Computed values

Crystal & Functional & Result \\
\hline
+3%-strained Co/Ni/Cu(111) surface (one Co layer) with adsorbed oxygen & r²SCAN (our DFT code, free layers: 2, k points: 12, layers: 4) & adsorption energy ΔE_O at θ = 1/4 ML -3.15 eV \\
oxygen on the (111) face of iridium subjected to +0.8% strain & r²SCAN (VASP, free layers: 2, k points: 12, layers: 4, spin orbit: False) & adsorption energy ΔE_O at θ = 1/4 ML -1.82 eV; O–surface stretching frequency at 1/4 ML 489 cm^-1 \\
O on Ru–Tc–Ru(0001) under +3% strain & the mean of r²SCAN and BEEF-vdW & adsorption energy ΔE_O at θ = 1/4 ML -3.06 eV; energy to exchange the top two layers with adsorbed oxygen -0.22 eV/atom \\
oxygen on a monolayer of Y on Lu(0001) at +2% strain & r²SCAN (our DFT code, four layers) & adsorption energy ΔE_O at θ = 1/4 ML -6.42 eV \\
O/Re(1 ML)/Pd(111) (ε = -3.1%) & r²SCAN (VASP, free layers: 2, k points: 12, layers: 4, spin orbit: False) & adsorption energy ΔE_O at θ = 1/4 ML -3.42 eV; O–surface stretching frequency at 1/4 ML 560 cm^-1 \\
O on Cu–Rh–Cu(111) under +2.7% strain & HSE06 (VASP, free layers: 2, layers: 4) & adsorption energy ΔE_O at θ = 1/4 ML -1.52 eV; oxygen adsorption energy for the coverage step from 1/4 to 1/2 ML -0.02 eV; Δφ(θ = 1/4 ML) 1.4 eV \\
oxygen on the (111) face of palladium subjected to +1.5% strain & the mean of r²SCAN and BEEF-vdW & adsorption energy ΔE_O at θ = 1/4 ML -1.47 eV; oxygen adsorption energy for the coverage step from 1/4 to 1/2 ML -0.76 eV; differential O adsorption energy from 1/2 to 1 ML 0.44 eV; Δφ(θ = 1/4 ML) 0.56 eV; O–surface stretching frequency at 1/4 ML 427 cm^-1; energy to exchange the top two layers with adsorbed oxygen 0.00 eV/atom \\
oxygen on the (111) face of platinum subjected to +1.3% strain & the mean of r²SCAN and BEEF-vdW & adsorption energy ΔE_O at θ = 1/4 ML -1.19 eV; Δφ(θ = 1/4 ML) 0.15 eV; energy to exchange the top two layers with adsorbed oxygen 0.00 eV/atom \\
oxygen on the (111) face of silver subjected to +6.5% strain & r²SCAN (our DFT code, four layers) & adsorption energy ΔE_O at θ = 1/4 ML -0.87 eV; Δφ(θ = 1/4 ML) 1 eV \\
O/Co(1 ML)/Cu(111) (ε = -0.4%) & the mean of r²SCAN and BEEF-vdW & adsorption energy ΔE_O at θ = 1/4 ML -2.94 eV; energy to exchange the top two layers with adsorbed oxygen 0.57 eV/atom \\
oxygen on a monolayer of Re on Re on Al(111) & r²SCAN (our DFT code, four layers) & adsorption energy ΔE_O at θ = 1/4 ML -3.89 eV \\
O$_{ads}$ on Pt/Pd(111) capped with one monolayer of Tc & HSE06 (our DFT code, free layers: 2, layers: 4) & adsorption energy ΔE_O at θ = 1/4 ML -3.82 eV; Δφ(θ = 1/4 ML) -0.14 eV \\
O-covered Ru(0001) & the mean of r²SCAN and BEEF-vdW & adsorption energy ΔE_O at θ = 1/4 ML -2.86 eV; oxygen adsorption energy for the coverage step from 1/4 to 1/2 ML -2.26 eV; differential O adsorption energy from 1/2 to 1 ML -1.68 eV; Δφ(θ = 1/4 ML) 0.25 eV; O–surface stretching frequency at 1/4 ML 481 cm^-1; energy to exchange the top two layers with adsorbed oxygen 0.00 eV/atom \\
O on Al–Zn–Al(111) under -4.5% strain & the mean of r²SCAN and BEEF-vdW & adsorption energy ΔE_O at θ = 1/4 ML -4.36 eV; O–surface stretching frequency at 1/4 ML 442 cm^-1; energy to exchange the top two layers with adsorbed oxygen 1.1 eV/atom \\
oxygen on Re(0001) at +1% strain & r²SCAN (VASP, free layers: 2, k points: 12, layers: 4) & adsorption energy ΔE_O at θ = 1/4 ML -3.79 eV \\
oxygen on Au(111) at -2% strain & r²SCAN (VASP) & adsorption energy ΔE_O at θ = 1/4 ML 0.33 eV; Δφ(θ = 1/4 ML) 0.67 eV \\
oxygen on two atomic layers of cobalt supported on the (111) face of nickel & the mean of r²SCAN and BEEF-vdW & adsorption energy ΔE_O at θ = 1/4 ML -2.57 eV; energy to exchange the top two layers with adsorbed oxygen 0.00 eV/atom \\
O on Os–Ir–Os(0001) under +4% strain & r²SCAN (VASP, spin orbit: False) & adsorption energy ΔE_O at θ = 1/4 ML -3.27 eV; O–surface stretching frequency at 1/4 ML 468 cm^-1 \\
oxygen on Ag_ML/Au(111) & r²SCAN (VASP, free layers: 2, k points: 12, layers: 4) & adsorption energy ΔE_O at θ = 1/4 ML -0.57 eV; Δφ(θ = 1/4 ML) 1.07 eV \\
oxygen adsorbed on an Ir bilayer on Rh(111) at a strain of -3.7% & r²SCAN (VASP, free layers: 2, k points: 12, layers: 4) & adsorption energy ΔE_O at θ = 1/4 ML -1.47 eV \\
oxygen on the (110) face of tungsten subjected to +1% strain & r²SCAN (VASP, free layers: 2, k points: 12, layers: 4) & adsorption energy ΔE_O at θ = 1/4 ML -4.34 eV; oxygen adsorption energy for the coverage step from 1/4 to 1/2 ML -4.29 eV; differential O adsorption energy from 1/2 to 1 ML -3.75 eV \\
O/W(1 ML)/Mo(110) (ε = -2%) & r²SCAN (our DFT code, four layers) & adsorption energy ΔE_O at θ = 1/4 ML -4.22 eV; oxygen adsorption energy for the coverage step from 1/4 to 1/2 ML -4.16 eV \\
oxygen on the (111) face of rhodium subjected to -3.5% strain & r²SCAN (VASP, four layers) & adsorption energy ΔE_O at θ = 1/4 ML -2.01 eV; O–surface stretching frequency at 1/4 ML 533 cm^-1 \\
oxygen on the (0001) face of cobalt subjected to -2% strain & the mean of r²SCAN and BEEF-vdW & adsorption energy ΔE_O at θ = 1/4 ML -2.49 eV; oxygen adsorption energy for the coverage step from 1/4 to 1/2 ML -1.52 eV; energy to exchange the top two layers with adsorbed oxygen 0.00 eV/atom \\
oxygen on the (0001) face of scandium subjected to -2% strain & BEEF-vdW (VASP, free layers: 2, k points: 12, layers: 4) & adsorption energy ΔE_O at θ = 1/4 ML -6.13 eV; oxygen adsorption energy for the coverage step from 1/4 to 1/2 ML -6.12 eV \\
oxygen on a monolayer of Rh on Os(0001) at +1.6% strain & BEEF-vdW (Quantum ESPRESSO, free layers: 4, k points: 16, layers: 8) & adsorption energy ΔE_O at θ = 1/4 ML -1.81 eV; Δφ(θ = 1/4 ML) 0.63 eV \\
oxygen on Rh_ML/Ru(0001) & the mean of r²SCAN and BEEF-vdW & adsorption energy ΔE_O at θ = 1/4 ML -1.86 eV; oxygen adsorption energy for the coverage step from 1/4 to 1/2 ML -1.23 eV; differential O adsorption energy from 1/2 to 1 ML -0.48 eV; Δφ(θ = 1/4 ML) 0.64 eV; O–surface stretching frequency at 1/4 ML 466 cm^-1; energy to exchange the top two layers with adsorbed oxygen -0.065 eV/atom \\
oxygen adsorbed on an Ir bilayer on Ru(0001) at a strain of -4.2% & r²SCAN (VASP, free layers: 3, k points: 16, layers: 6, spin orbit: False) & adsorption energy ΔE_O at θ = 1/4 ML -1.60 eV; O–surface stretching frequency at 1/4 ML 577 cm^-1 \\
O-covered Al(111) & HSE06 (our DFT code, free layers: 4, k points: 16, layers: 7) & adsorption energy ΔE_O at θ = 1/4 ML -4.40 eV; Δφ(θ = 1/4 ML) -0.06 eV \\
O/Tc(1 ML)/Ir(111) (ε = +4.5%) & the mean of r²SCAN and BEEF-vdW & adsorption energy ΔE_O at θ = 1/4 ML -4.02 eV; oxygen adsorption energy for the coverage step from 1/4 to 1/2 ML -3.65 eV; differential O adsorption energy from 1/2 to 1 ML -3.17 eV; Δφ(θ = 1/4 ML) 0.02 eV; O–surface stretching frequency at 1/4 ML 462 cm^-1; energy to exchange the top two layers with adsorbed oxygen 0.36 eV/atom \\
oxygen on Al_ML/Mo(110) & PET-MAD (a learned potential) & adsorption energy ΔE_O at θ = 1/4 ML -5.43 eV; oxygen adsorption energy for the coverage step from 1/4 to 1/2 ML -5.24 eV; differential O adsorption energy from 1/2 to 1 ML -6.11 eV; O–surface stretching frequency at 1/4 ML 353 cm^-1 \\
oxygen on Nb_ML/Ta(110) & the mean of r²SCAN and BEEF-vdW & adsorption energy ΔE_O at θ = 1/4 ML -4.76 eV; Δφ(θ = 1/4 ML) -0.14 eV; energy to exchange the top two layers with adsorbed oxygen 0.12 eV/atom \\